Simulation summary

- SnGe4Se4Te (Cm), neutral interstitial tellurium (Te_i), vs. pure elements, 30 atoms/cell: PBEsol formation energy E_f 2.10 eV